Computed values

formula	case	method	remark	binding energy Eb of the oxygen 1s level with respect to the vacuum level of the surface without adsorbates (calibrated to one measured line) [eV]	binding energy offset of the oxygen 1s photoemission peak from the substrate's own peak [eV]	O 1s initial-state shift vs. the substrate line [eV]	O 1s final-state shift vs. the substrate line [eV]
SiO2(101) (α-cristobalite, single SiOH: 4.9 nm⁻²)	surface O atom (bonded to Si, and to B of the adsorbate; 0.3 Å below the adsorbate-free surface's top heavy atom) beside the adsorbed product of the step O-BCl2* + H2O → O-BCl(OH)* + HCl (earlier: BCl3 binds at O-H and loses Cl as HCl), surface concentration Γ = 0.61 nm⁻²	r²SCAN ΔSCF on r²SCAN+rVV10 geometries	its lab check passed, but had no case like this; the product may have lower forms	538.45	0.48	0.31	0.17